Calculated properties

At the ωB97M-V/SMD//B3LYP-D4 level, the second transition state in the aqueous cleavage of the Sb-O bond of Sb(OH)2-OSb(OH)2 (a cluster model of the native oxide of a III-V compound of Sb) by F⁻ (3 further explicit waters, etchant at 1 mol/L, associative path; at this point: 2 H transfers) shows a Wiberg bond order (WBO) of the antimony–oxygen bond to the leaving group of 0.23, an IAO partial charge of the central Sb of 1.62 e and an IAO charge on the leaving O of -0.90 e.

According to ωB97M-V/SMD//B3LYP-D4, the third transition state in the aqueous cleavage of the Sb-O bond of Sb(OH)2-OSb(OH)2 (a cluster model of the native oxide of a III-V compound of Sb) by water (3 further explicit waters, in pure water, associative path; at this point: 2 H transfers) has a Wiberg bond order (WBO) of the antimony–oxygen bond to the leaving group of 0.36, an IAO partial charge of the central Sb of 1.55 e and an IAO charge on the leaving O of -1.01 e.

According to ωB97M-V/SMD//B3LYP-D4, the first transition state in the aqueous cleavage of the Sb-O bond of Sb(OH)2-OSb(OH)2 (a cluster model of the native oxide of a III-V compound of Sb) by acid hydrolysis with H3O⁺ (3 further explicit waters, etchant at 1 mol/L, associative path; at this point: Sb-O forms) has a Wiberg bond order (WBO) of the antimony–oxygen bond to the leaving group of 0.70, an IAO partial charge of the central Sb of 1.64 e, an IAO charge on the leaving O of -0.98 e and a Sb-O Wiberg bond order (forming bond) of 0.04.

According to ωB97M-V/SMD//B3LYP-D4, the second transition state in the aqueous cleavage of the Sb-O bond of Sb(OH)2-OSb(OH)2 (a cluster model of the native oxide of a III-V compound of Sb) by OH⁻ (3 further explicit waters, etchant at 1 mol/L, associative path; at this point: Sb-O forms and Sb-O breaks) has a Wiberg bond order (WBO) of the antimony–oxygen bond to the leaving group of 0.03, an IAO partial charge of the central Sb of 1.59 e and an IAO charge on the leaving O of -1.06 e.